Simulation summary

compound, case, method, remark, result
gaseous SeO2(OH)2, name: dihydroxodioxoselenium, G0W0@ωB97X-D3(BJ)//ωB97X-D3(BJ), -, "electron binding energy of occupied level 7, numbered downward from the highest with degenerate levels taken together 16.4 eV; electron binding energy of occupied level 8, numbered downward from the highest with degenerate levels taken together 17.1 eV; electron binding energy of occupied level 9, numbered downward from the highest with degenerate levels taken together 18.1 eV; electron binding energy of occupied level 10, numbered downward from the highest with degenerate levels taken together 19.9 eV"
gaseous CuHF, name: fluorohydridocopper, G0W0@ωB97X-D3(BJ)//ωB97X-D3(BJ), not checked against measurements, "electron binding energy of occupied level 7, numbered downward from the highest with degenerate levels taken together 15.2 eV; electron binding energy of occupied level 8, numbered downward from the highest with degenerate levels taken together 15.3 eV; electron binding energy of occupied level 9, numbered downward from the highest with degenerate levels taken together 15.8 eV; electron binding energy of occupied level 10, numbered downward from the highest with degenerate levels taken together 16.9 eV; electron binding energy of occupied level 11, numbered downward from the highest with degenerate levels taken together 34.5 eV"
gaseous RuOBr3, name: tribromooxoruthenium, G0W0@ωB97X-D3(BJ)//ωB97X-D3(BJ), not checked against measurements, "electron binding energy of occupied level 7, numbered downward from the highest with degenerate levels taken together 11.9 eV; electron binding energy of occupied level 8, numbered downward from the highest with degenerate levels taken together 12.4 eV; electron binding energy of occupied level 9, numbered downward from the highest with degenerate levels taken together 12.9 eV; electron binding energy of occupied level 10, numbered downward from the highest with degenerate levels taken together 13.3 eV; electron binding energy of occupied level 11, numbered downward from the highest with degenerate levels taken together 13.4 eV; electron binding energy of occupied level 12, numbered downward from the highest with degenerate levels taken together 13.8 eV"
gaseous PdH(hfac), name: (hexafluoroacetylacetonato)hydridopalladium, G0W0@ωB97X-D3(BJ)//ωB97X-D3(BJ), not checked against measurements, "electron binding energy of occupied level 7, numbered downward from the highest with degenerate levels taken together 13.6 eV; electron binding energy of occupied level 8, numbered downward from the highest with degenerate levels taken together 14.4 eV; electron binding energy of occupied level 9, numbered downward from the highest with degenerate levels taken together 15.0 eV; electron binding energy of occupied level 10, numbered downward from the highest with degenerate levels taken together 15.4 eV; electron binding energy of occupied level 11, numbered downward from the highest with degenerate levels taken together 15.5 eV; electron binding energy of occupied level 12, numbered downward from the highest with degenerate levels taken together 16.0 eV"
gaseous RhCl(CO), name: carbonylchlororhodium, G0W0@ωB97X-D3(BJ)//ωB97X-D3(BJ), not checked against measurements; a ground state's spin is unsure, "electron binding energy of occupied level 7, numbered downward from the highest with degenerate levels taken together 11.7 eV; electron binding energy of occupied level 8, numbered downward from the highest with degenerate levels taken together 12.1 eV; electron binding energy of occupied level 9, numbered downward from the highest with degenerate levels taken together 12.3 eV; electron binding energy of occupied level 10, numbered downward from the highest with degenerate levels taken together 12.5 eV; electron binding energy of occupied level 11, numbered downward from the highest with degenerate levels taken together 17.1 eV; electron binding energy of occupied level 12, numbered downward from the highest with degenerate levels taken together 20.1 eV"
gaseous Co(MeCp)H, name: hydrido(methylcyclopentadienyl)cobalt, G0W0@ωB97X-D3(BJ)//ωB97X-D3(BJ), not checked against measurements, "electron binding energy of occupied level 7, numbered downward from the highest with degenerate levels taken together 10.0 eV; electron binding energy of occupied level 8, numbered downward from the highest with degenerate levels taken together 11.6 eV; electron binding energy of occupied level 9, numbered downward from the highest with degenerate levels taken together 12.3 eV; electron binding energy of occupied level 10, numbered downward from the highest with degenerate levels taken together 12.3 eV; electron binding energy of occupied level 11, numbered downward from the highest with degenerate levels taken together 12.7 eV; electron binding energy of occupied level 12, numbered downward from the highest with degenerate levels taken together 12.7 eV"
gaseous Ti(SiH3)(OMe)3, name: trimethoxo(silyl)titanium, G0W0@ωB97X-D3(BJ)//ωB97X-D3(BJ), not checked against measurements, "electron binding energy of occupied level 7, numbered downward from the highest with degenerate levels taken together 15.5 eV; electron binding energy of occupied level 8, numbered downward from the highest with degenerate levels taken together 15.6 eV; electron binding energy of occupied level 9, numbered downward from the highest with degenerate levels taken together 15.7 eV; electron binding energy of occupied level 10, numbered downward from the highest with degenerate levels taken together 16.8 eV; electron binding energy of occupied level 11, numbered downward from the highest with degenerate levels taken together 22.1 eV; electron binding energy of occupied level 12, numbered downward from the highest with degenerate levels taken together 30.3 eV"
gaseous RhCp(CO)(py), name: carbonyl(cyclopentadienyl)(pyridine)rhodium, G0W0@ωB97X-D3(BJ)//ωB97X-D3(BJ), not checked against measurements, "electron binding energy of occupied level 7, numbered downward from the highest with degenerate levels taken together 10.2 eV; electron binding energy of occupied level 8, numbered downward from the highest with degenerate levels taken together 11.2 eV; electron binding energy of occupied level 9, numbered downward from the highest with degenerate levels taken together 11.9 eV; electron binding energy of occupied level 10, numbered downward from the highest with degenerate levels taken together 12.7 eV; electron binding energy of occupied level 11, numbered downward from the highest with degenerate levels taken together 13.4 eV; electron binding energy of occupied level 12, numbered downward from the highest with degenerate levels taken together 14.2 eV"